First-principles data

Q: What does r²SCAN+rVV10 give for Ti$_{\mathrm{La}}$ in hexagonal lanthanum oxide (1/18 substitution) (remark: doubtful: the run may have ended in a false, metastable or unconverged electronic or spin state)?
A: The substitution energy E$_{sub}$ is 2.55 eV.

Q: What does PBEsol+D3(BJ) give for the (100) surface of K2MgGeSe4 (I-42m) (11.9 Å film) (remark: doubtful: it includes the strain energy of another functional's geometry)?
A: The surface formation energy is 0.46 J/m^2.

Task: estimate the hybrid DFT (HSE06) result for the (001) surface of HfO2 (Pbcn) (10.4 Å film).
Answer: VBM depth below vacuum 7.57 eV

Q: What does DFT (r2SCAN) give for Ta$_{6}$CrRu (I4/mmm, tetragonal)?
A: The lattice parameter a is 4.492 angstrom, the c is 13.16 angstrom, the calculated density is 15.49 g/cm^3, the mean distance to the closest neighbouring atom is 2.751 angstrom and the minimum atomic pair distance r$_{min}$ is 2.727 angstrom.